DFT results

When VNi3P3 [Pmn21] is calculated with r²SCAN+rVV10, the cell volume per atom is 12 A^3/atom.

We ran r2SCAN meta-GGA on Cs2KAu3Bi2 [P21/m] and found that its cell volume per atom is 38 A^3/atom.

When Co3Rh8Ga5 [Pm-3m] is calculated with r2SCAN meta-GGA, the cell volume per atom is 13 A^3/atom.

When Cs2Cu2TiTe4 [C222] is calculated with r2SCAN meta-GGA, the cell volume per atom is 33 A^3/atom.